Calculated properties

## amorphous form of InGaZnO4, O atom (bonded to 1 In, 1 Ga and 2 Zn; 2.86 Å from the defect) at an O vacancy holding two H (charge 0; as two H on metals; the missing O was bonded to 3 In and 1 Zn; nearest metals In at 2.1 Å, In at 2.3 Å, Zn at 2.3 Å, In at 2.4 Å and Zn at 2.9 Å)
r2SCAN results
remark: such values missed their lab check; a learned potential made the glass; includes a lasting rearrangement of the glass
electric quadrupole coupling constant C_Q of the O-17 nucleus: 3.85 MHz
η (EFG): 0.16